Relaxed structures from a DFT study of Ti(OiPr)4 adsorbed on bare GaAs(110)

They can include metastable forms and reference structures, such as a clean host or a free molecule. Learned potentials proposed many of the starting structures, and made any amorphous part.

A slab (As40C12Ga40H28O4Ti), relaxed in r2SCAN+rVV10 with the first 32 atoms held:
125
Lattice="13.8337 0 0 -4.6112 13.0425 0 0 0 32" pbc="T T F"
As 2.446 0.716 5
As 9.363 0.716 5
As 4.752 3.977 5
As 11.668 3.977 5
As 0.14 7.237 5
As 7.057 7.237 5
As 2.446 10.498 5
As 9.363 10.498 5
Ga 2.629 3.032 5.671
Ga 9.546 3.032 5.671
Ga -1.982 6.292 5.671
Ga 4.935 6.292 5.671
Ga 0.324 9.553 5.671
Ga 7.24 9.553 5.671
Ga -4.287 12.814 5.671
Ga 2.629 12.814 5.671
Ga 3.428 0.021 7.158
Ga 10.345 0.021 7.158
As 5.744 0.83 7.238
As 12.66 0.83 7.238
Ga 5.734 3.282 7.158
Ga 12.651 3.282 7.158
As 1.132 4.09 7.238
As 8.049 4.09 7.238
Ga 1.123 6.543 7.158
Ga 8.039 6.543 7.158
As 3.438 7.351 7.238
As 10.355 7.351 7.238
Ga 3.428 9.803 7.158
Ga 10.345 9.803 7.158
As -1.173 10.612 7.238
As 5.744 10.612 7.238
Ga 6.907 0.009 9.239
As 2.329 0.798 9.234
As 9.225 0.82 9.221
Ga 2.333 3.258 9.212
As 4.647 4.064 9.229
As 11.511 4.087 9.191
Ga 4.624 6.522 9.222
As -0.005 7.332 9.218
As 6.947 7.317 9.235
Ga -0.012 9.788 9.239
Ga 6.92 9.772 9.223
As 2.31 10.593 9.227
As 9.246 10.566 9.231
Ga -4.601 13.017 9.212
Ga 9.189 3.277 9.274
Ga 11.499 6.548 9.277
Ga -1.128 3.241 11.139
As 5.748 0.836 11.25
As 12.651 0.811 11.174
As 1.144 4.105 11.172
As 3.417 7.357 11.187
As -1.179 10.604 11.249
As 5.73 10.631 11.189
Ga 3.436 0.014 11.308
Ga 10.323 0.038 11.279
Ga 5.748 3.295 11.309
As 8.066 4.082 11.311
Ga 8.05 6.535 11.314
Ga 1.103 6.557 11.272
As 10.37 7.336 11.32
Ga 3.427 9.804 11.282
Ga 10.336 9.783 11.312
Ga 2.592 3.039 12.761
Ga 4.891 6.31 12.762
Ga 0.341 9.539 12.797
Ga 7.206 9.585 12.763
Ga -4.309 12.839 12.761
Ga 2.651 12.805 12.8
Ga 9.47 3.095 13.068
Ga -2.057 6.339 13.075
As 11.738 3.928 13.216
As 9.392 0.681 13.448
As 4.696 3.997 13.441
As 0.193 7.223 13.439
As 6.999 7.277 13.427
As 9.321 10.538 13.445
As 2.418 0.732 13.456
As 2.461 10.488 13.454
H -2.73 8.462 14.732
H 7.265 2.906 14.786
O 9.08 3.831 14.937
O 10.985 6.436 14.964
H 12.917 2.311 15.14
H 0.398 4.384 15.341
H 6.88 5.263 15.4
H 8.812 7.859 15.511
C 7.859 3.356 15.591
C 10.964 7.771 15.573
Ti 10.632 4.685 15.722
H 1.337 3.004 15.947
C -0.794 2.771 16.133
C 0.457 3.627 16.127
H -0.762 7.687 16.057
H 8.772 1.48 16.156
C 7.09 4.521 16.17
C 9.624 8.052 16.213
O 11.903 3.597 16.339
C -1.714 7.908 16.54
H 9.582 9.105 16.497
C 8.207 2.293 16.613
H 6.137 4.164 16.566
H -1.678 8.931 16.923
H 0.054 1.006 17.019
H 7.29 1.88 17.039
H 7.651 5 16.972
H 0.582 4.132 17.088
H 9.479 7.438 17.102
H 12.127 1.119 17.175
C 13.056 1.69 17.197
H 8.798 2.719 17.425
O 10.032 5.113 17.357
H -1.849 7.232 17.385
H -0.658 2.132 18.189
H 10.539 3.579 18.603
H -1.477 5.256 18.633
C 10.289 4.645 18.682
H 8.197 4.268 19.107
C 11.48 5.377 19.271
H 11.261 6.441 19.383
C 9.036 4.827 19.519
H 8.762 5.884 19.559
H 11.713 4.97 20.257
H 9.214 4.478 20.538

A slab (As40C12Ga40H28O4Ti), relaxed in r2SCAN+rVV10 with the first 32 atoms held:
125
Lattice="13.8337 0 0 -4.6112 13.0425 0 0 0 32" pbc="T T F"
As 2.446 0.716 5
As 9.363 0.716 5
As 4.752 3.977 5
As 11.668 3.977 5
As 0.14 7.237 5
As 7.057 7.237 5
As 2.446 10.498 5
As 9.363 10.498 5
Ga 2.629 3.032 5.671
Ga 9.546 3.032 5.671
Ga -1.982 6.292 5.671
Ga 4.935 6.292 5.671
Ga 0.324 9.553 5.671
Ga 7.24 9.553 5.671
Ga -4.287 12.814 5.671
Ga 2.629 12.814 5.671
Ga 3.428 0.021 7.158
Ga 10.345 0.021 7.158
As 5.744 0.83 7.238
As 12.66 0.83 7.238
Ga 5.734 3.282 7.158
Ga 12.651 3.282 7.158
As 1.132 4.09 7.238
As 8.049 4.09 7.238
Ga 1.123 6.543 7.158
Ga 8.039 6.543 7.158
As 3.438 7.351 7.238
As 10.355 7.351 7.238
Ga 3.428 9.803 7.158
Ga 10.345 9.803 7.158
As -1.173 10.612 7.238
As 5.744 10.612 7.238
Ga 6.913 0.011 9.233
As 2.319 0.803 9.225
As 9.228 0.83 9.212
Ga 2.324 3.262 9.222
As 4.649 4.06 9.237
As 11.533 4.067 9.224
Ga 4.618 6.514 9.221
Ga 11.513 6.522 9.24
As 0.003 7.327 9.226
As 6.943 7.306 9.237
Ga -0.007 9.784 9.231
Ga 6.922 9.76 9.217
As 2.312 10.594 9.223
As 9.24 10.578 9.231
Ga 9.221 13.038 9.227
Ga 9.199 3.29 9.284
Ga 10.345 0.026 11.245
As 5.729 0.845 11.222
As 12.657 0.838 11.206
As 1.133 4.088 11.194
As 3.42 7.354 11.193
As -1.18 10.614 11.227
As 5.728 10.629 11.168
Ga 3.424 0.025 11.293
Ga 5.769 3.302 11.319
Ga 12.652 3.29 11.28
Ga 1.116 6.535 11.283
Ga 8.033 6.519 11.323
As 10.351 7.336 11.254
Ga 3.425 9.799 11.276
Ga 10.346 9.789 11.3
As 8.097 4.067 11.353
Ga 7.212 9.617 12.746
Ga 2.615 3.044 12.772
Ga -1.959 6.257 12.794
Ga 4.902 6.314 12.768
Ga 0.319 9.533 12.773
Ga -4.292 12.83 12.772
Ga 2.602 12.792 12.763
Ga 9.49 3.067 13.15
As 9.353 0.637 13.371
As 11.758 3.947 13.446
As 6.992 7.323 13.425
As 2.438 10.478 13.435
As 9.344 10.514 13.445
As 2.441 0.728 13.451
As 4.723 4.002 13.453
As 0.153 7.227 13.452
H 7.642 4.886 14.456
H 11.993 0.237 14.64
H 6.324 1.085 15.026
O 8.871 3.369 15.055
H 9.831 5.871 15.102
C 8.123 4.58 15.391
H 0.838 12.675 15.564
C 11.963 0.314 15.741
H 3.292 12.311 15.721
H -0.118 1.569 15.847
C 6.11 0.44 15.887
C 9.067 5.668 15.856
H 5.795 11.873 15.877
O 11.098 1.394 16.035
H 8.51 6.59 16.026
H -4.398 12.876 15.999
H 6.413 3.449 16.062
H 7.44 11.229 16.066
C 13.35 0.631 16.268
C 6.781 12.068 16.303
Ti 9.531 2.134 16.412
C 7.047 4.264 16.409
H 6.417 5.146 16.543
C 2.783 12.924 16.477
H 5.58 1.047 16.624
O 8.258 0.956 16.809
H 9.553 5.371 16.786
H 11.773 4.815 17.222
H 13.332 0.717 17.357
H 12.472 3.2 17.381
H 7.482 4.006 17.377
H 6.688 12.142 17.39
H 1.916 11.222 17.465
C 2.539 12.083 17.714
O 9.797 3.126 17.88
C 12.046 4.037 17.937
H 3.485 11.719 18.119
H 2.035 12.673 18.482
H -1.023 4.438 18.605
C 10.839 3.577 18.738
H 11.587 1.611 19.177
H 10.421 4.431 19.288
C 11.182 2.47 19.719
H 10.294 2.151 20.264
H 11.931 2.811 20.436

The free adsorbate (C12H28O4Ti), relaxed in r2SCAN+rVV10:
45
C12H28O4Ti
Ti -0.151 -0.059 -0.858
C -0.59 3.457 -1.295
C 0.755 2.789 -1.532
C 1.753 3.098 -0.43
O 0.578 1.391 -1.64
H -1.291 3.192 -2.087
H -1.004 3.126 -0.339
H -0.485 4.543 -1.27
H 1.162 3.129 -2.494
H 1.36 2.754 0.53
H 2.701 2.593 -0.62
H 1.939 4.172 -0.365
C -2.497 -2.511 -0.669
C -2.83 -1.272 -1.487
C -3.851 -0.385 -0.793
O -1.66 -0.524 -1.752
H -1.732 -3.106 -1.17
H -2.117 -2.219 0.315
H -3.383 -3.132 -0.523
H -3.23 -1.587 -2.46
H -4.069 0.491 -1.403
H -4.782 -0.928 -0.616
H -3.454 -0.047 0.167
C -1.536 -0.156 3.003
C -0.285 -0.224 2.144
C 0.871 0.555 2.747
O -0.583 0.296 0.86
H -1.346 -0.569 3.995
H -1.856 0.883 3.113
H -2.349 -0.719 2.543
H 0.017 -1.275 2.026
H 0.595 1.605 2.864
H 1.748 0.498 2.1
H 1.138 0.155 3.728
C 2.668 -2.739 0.315
C 2.31 -1.951 -0.934
C 3.295 -0.828 -1.207
O 1.004 -1.438 -0.785
H 3.651 -3.203 0.21
H 1.931 -3.52 0.498
H 2.69 -2.073 1.181
H 2.295 -2.633 -1.795
H 4.297 -1.227 -1.376
H 2.993 -0.255 -2.085
H 3.332 -0.148 -0.352
